At the transition-state theory on ωB97M-V//r²SCAN+rVV10 with a CCSD(T) cluster correction level, the etch step (*Si)2(*SiH)Si(OH) + HCl(g) → (*Si)(*SiH)SiCl(OH) + *SiH (HCl breaking the Si-Si back bond) on half-OH, half-H terminated Si(100)-(2×1) surface (one of each per dimer, every OH on the same side of the row) (A = 1.18 nm² per surface cell) (remark: r2SCAN+rVV10 missed its lab check on barriers; a lower path may exist) shows a log10 of the gas-surface reaction rate per open site in s⁻¹ at 1 Torr and 25 °C, gas phase as the initial state of -30.5, a log10 of the gas-surface reaction rate per open site in s⁻¹ at 1 Torr and 250 °C, gas phase as the initial state of -16.1, a log10 of the gas-surface reaction rate per open site in s⁻¹ at 1 Torr and 600 °C, gas phase as the initial state of -8.4, a log10 of the unimolecular rate constant in s⁻¹ at 25 °C, adsorbed state to transition state of -27.3, a log10 of the unimolecular rate constant in s⁻¹ at 250 °C, adsorbed state to transition state of -10.0 and a log10 of the unimolecular rate constant in s⁻¹ at 600 °C, adsorbed state to transition state of -0.7.